DFT results

Q: What does r2SCAN+rVV10 give for amorphous titanium zinc niobium oxide (Zn/(Ti+Zn+Nb) = 0.34, Nb/(Ti+Zn+Nb) = 0.19) (remark: a learned potential made the glass)?
A: The average Z*(Nb) is 6.29 e, the average Z*(O) is -2.51 e, the average Z*(Ti) is 5.08 e and the average Z*(Zn) is 2.36 e.

Q: What does r²SCAN give for amorphous aluminum zirconium niobium oxide (Zr/(Al+Zr+Nb) = 0.32, Nb/(Al+Zr+Nb) = 0.07) (remark: a learned potential made the glass)?
A: The static relative permittivity εr is 14.278.

Task: estimate the r2SCAN+rVV10 result for amorphous SiMgON (29.3 at.% Si, 13.2 at.% Mg, 28.7 at.% O and 28.7 at.% N) (remark: a learned potential made the glass; this method failed its lab check; its conductivities tend to be low).
Answer: kAF (T = 600 K) 1.44 W m⁻¹ K⁻¹

Task: estimate the r2SCAN+rVV10 result for amorphous H-Si-N-O (30 at.% Si, 17 at.% N and 10 at.% O, balance H, mass density 2.040 g cm⁻³) (remark: a learned potential made the glass; this method failed its lab check; its conductivities tend to be low).
Answer: κAF(300 K) 0.564 W m⁻¹ K⁻¹ and thermal diffusivity D at T = 300 K 0.306 mm²/s

Q: What does HSE06 give for a Nb substitutional on Hf (Nb_Hf) in amorphous HfO2 (site average) (remark: this method failed its lab check; a learned potential made the glass)?
A: The E(+/0) - E_VBM is 3.71 eV, the E_CBM - E(+/0) is 1.90 eV, the E(0/-) - E_VBM is 4.51 eV and the E_CBM - E(0/-) is 1.10 eV.

Q: What does r²SCAN give for amorphous SiC0.37 (mass density 2.174 g cm⁻³) (remark: a learned potential made the glass)?
A: The static relative permittivity εr is 16.142.

Q: What does r2SCAN with HSE06's shift give for amorphous tantalum hafnium titanium oxide (Hf/(Ta+Hf+Ti) = 0.2, Ti/(Ta+Hf+Ti) = 0.06) (remark: a learned potential made the glass)?
A: The calculated Tauc gap is 4.720 eV and the RI at 633 nm is 2.087.

Q: What does r2SCAN+rVV10 give for amorphous hafnium silicon zirconium oxide (Hf0.59Si0.3Zr0.11O2) (remark: a learned potential made the glass)?
A: The average Z*(Hf) is 4.80 e, the average Z*(O) is -2.23 e, the average Z*(Si) is 3.58 e and the average Z*(Zr) is 4.89 e.

Task: estimate the r2SCAN+rVV10 result for amorphous Si22Zr18Zn6Te54 oxide (remark: a learned potential made the glass).
Answer: specific heat capacity in the harmonic approximation at 100 K 0.195 kJ/(kg K), specific heat capacity in the harmonic approximation at 150 K 0.277 kJ/(kg K), specific heat capacity in the harmonic approximation at 200 K 0.341 kJ/(kg K), specific heat capacity in the harmonic approximation at 250 K 0.389 kJ/(kg K), specific heat capacity in the harmonic approximation at 300 K 0.426 kJ/(kg K) and specific heat capacity in the harmonic approximation at 400 K 0.477 kJ/(kg K)

Q: What does r2SCAN+rVV10 give for amorphous Se-S-As (31 at.% S and 13 at.% As, balance Se) (remark: a learned potential made the glass; this method failed its lab check; its conductivities tend to be low)?
A: The kAF (T = 100 K) is 0.123 W m⁻¹ K⁻¹, the kAF (T = 150 K) is 0.128 W m⁻¹ K⁻¹, the kAF (T = 200 K) is 0.131 W m⁻¹ K⁻¹, the kAF (T = 250 K) is 0.132 W m⁻¹ K⁻¹, the kAF (T = 400 K) is 0.133 W m⁻¹ K⁻¹ and the kAF (T = 500 K) is 0.134 W m⁻¹ K⁻¹.

Task: estimate the r2SCAN+rVV10 result for amorphous silicon lanthanum aluminum oxide (La/(Si+La+Al) = 0.35, Al/(Si+La+Al) = 0.13) (remark: a learned potential made the glass; this method failed its lab check; its conductivities tend to be low).
Answer: kAF (T = 100 K) 0.357 W m⁻¹ K⁻¹, kAF (T = 150 K) 0.476 W m⁻¹ K⁻¹, kAF (T = 200 K) 0.559 W m⁻¹ K⁻¹, kAF (T = 250 K) 0.617 W m⁻¹ K⁻¹, kAF (T = 400 K) 0.719 W m⁻¹ K⁻¹ and kAF (T = 500 K) 0.755 W m⁻¹ K⁻¹

Q: What does r2SCAN+rVV10 give for amorphous Sb-Te-Si-Se (28 at.% Te, 8 at.% Si and 5 at.% Se, balance Sb) (remark: a learned potential made the glass; its conductivities tend to be high)?
A: The minimum thermal conductivity κ_min at 300 K from the Cahill model is 0.27 W m⁻¹ K⁻¹, the Cahill–Pohl κ_min in the high-temperature limit is 0.27 W m⁻¹ K⁻¹, the vL is 2.42 km s⁻¹ and the transverse sound velocity is 1.33 km s⁻¹.